Formula, Case, Theory, Remark, "IIR per cell (in-plane, x + y) [km/mol]"
bare monoclinic HfO2(-111), "band of the Hf-F stretch of F bonded to Hf and Mo (mixed with the Hf-F stretch of F bonded to two Hf; the 3rd highest in wavenumber of 3 such; one mode per cell) at the reacting site after the step MoF6 → MoF5* + F*, 1.3 nm² cell", GGA-PBEsol, "not checked against measurements; other bonds also changed, which the equation doesn't show; the product may have lower forms; less sure, as it couples to atoms that were held; rough, from few k-points", 48